Within r2SCAN, tetragonal Ni3FeTi8 (P4/mmm, #123) is found to have an incompressibility of 154 GPa.
Within r2SCAN, orthorhombic Ir5RhMo2 (Amm2, #38) is found to have an incompressibility of 355 GPa.